Simulation summary

Within HSE06, ordered Sn0.25Ge0.375Si0.375 [Cmm2, no. 35] is found to have a modulus of rigidity (Hill average) of 49.19 GPa, a Hill Young's modulus EH of 119.9 GPa, a Poisson's ratio (Voigt–Reuss–Hill average) of 0.218, an empirical Vickers hardness estimate of 7.427 GPa, a longitudinal wave velocity of the polycrystalline aggregate of 5.464 km s⁻¹ and an isotropic aggregate VS of 3.280 km s⁻¹.
Within GFN1-xTB (tight binding), Ga2AlP2As [Cm, no. 8] is found to have a modulus of rigidity (Hill average) of 34.33 GPa, a Hill Young's modulus EH of 87.42 GPa, a Poisson's ratio (Voigt–Reuss–Hill average) of 0.273, an empirical Vickers hardness estimate of 5.184 GPa, a longitudinal wave velocity of the polycrystalline aggregate of 5.417 km s⁻¹ and an isotropic aggregate VS of 3.026 km s⁻¹.
Within SevenNet-0 (machine-learned potential), Mn3Si [Pm-3m, no. 221] is found to have a modulus of rigidity (Hill average) of 24.00 GPa, a Hill Young's modulus EH of 67.77 GPa, a second-order elastic constant C11 of 139.7 GPa, a second-order elastic constant C12 of 122.6 GPa, a second-order elastic constant C44 of 46.40 GPa and a Poisson's ratio (Voigt–Reuss–Hill average) of 0.412.
Within MACE-MPA-0 (machine-learned potential), Nb3Pt4 [I4/mmm, no. 139] is found to have a modulus of rigidity (Hill average) of 41.93 GPa, a Hill Young's modulus EH of 117.5 GPa, a second-order elastic constant C11 of 217.2 GPa, a second-order elastic constant C12 of 213.6 GPa, a second-order elastic constant C13 of 147.0 GPa and a second-order elastic constant C33 of 324.4 GPa.